Formula, Symmetry, System, Method, Result
ordered Hg0.4Cd0.6Se0.2S0.8, I-4m2, free carriers (electrons), HSE06 with spin–orbit coupling, "S (900 K, doping 1e+18 cm⁻³) -369 μV K⁻¹; S (900 K, doping 1e+19 cm⁻³) -186 μV K⁻¹; S (900 K, doping 1e+20 cm⁻³) -62 μV K⁻¹"
Ba2LaNbO6, C2/m, electrons, HSE06 with spin–orbit coupling, "S (900 K, doping 1e+18 cm⁻³) -742 μV K⁻¹; S (900 K, doping 1e+19 cm⁻³) -544 μV K⁻¹; S (900 K, doping 1e+20 cm⁻³) -348 μV K⁻¹; S (900 K, doping 1e+21 cm⁻³) -169 μV K⁻¹"